GaAl$_{2}$F$_{9}$ in P4/mmm, #123 | DFT-PBEsol | elastic constant C13 36.58 GPa | elastic constant C33 316.6 GPa | elastic constant C44 41.81 GPa | Poisson's ratio (Hill average) 0.274 | longitudinal speed of sound in a polycrystal 8.407 km/s | transverse speed of sound in a polycrystal 4.689 km/s
Ga$_{2}$PAs in R3m, #160 | DFT (LDA) | elastic constant C13 38.75 GPa | elastic constant C33 168.5 GPa | elastic constant C44 44.81 GPa | Poisson's ratio (Hill average) 0.243 | Vickers hardness (empirical estimate) 7.646 GPa | longitudinal speed of sound in a polycrystal 5.518 km/s
YAlN$_{2}$ in P4/mmm, #123 | AM05 | elastic constant C13 99.03 GPa | elastic constant C33 360.6 GPa | elastic constant C44 148.9 GPa
Al2AsSb in R3m | DFT-PBEsol | elastic constant C13 33.06 GPa | elastic constant C33 120.0 GPa | elastic constant C44 28.98 GPa
Pb$_{2}$HfTiO$_{6}$ in P4mm, #99 | DFT-PBE | elastic constant C13 73.24 GPa | elastic constant C33 72.63 GPa | elastic constant C44 30.38 GPa | Poisson's ratio (Hill average) 0.305 | longitudinal speed of sound in a polycrystal 4.073 km/s | transverse speed of sound in a polycrystal 2.157 km/s
ScY$_{2}$AlN$_{4}$ in P-42m, #111 | DFT-PBE | elastic constant C13 118.3 GPa | elastic constant C33 138.7 GPa | elastic constant C44 53.77 GPa
CuZnO$_{2}$ in R3m, #160 | DFT-PBE | elastic constant C13 105.0 GPa | elastic constant C33 178.7 GPa | elastic constant C44 20.99 GPa | Poisson's ratio (Hill average) 0.413 | longitudinal speed of sound in a polycrystal 5.573 km/s | transverse speed of sound in a polycrystal 2.146 km/s
NaCaLaI$_{6}$ in P312, #149 | DFT-PBE | elastic constant C13 12.77 GPa | elastic constant C33 23.49 GPa | elastic constant C44 9.40 GPa